Rh on C's site in 4H-SiC (P63mc) (4H polytype, quasi-cubic (k) C site, charge +1, no free-carrier scattering, 1e20 defects/cm³, 300 K, relaxation-time approximation) was studied in r2SCAN + T-matrix and Boltzmann transport (remark: this method missed its lab check on dopants that give free carriers; the defect's scattering is probably a little low), where its frequency at which the cumulative κL reaches 50% of its total equals 3.3 THz and its phonon mean free path (MFP) at which cumulative κ reaches 50% of the total equals 240 nm.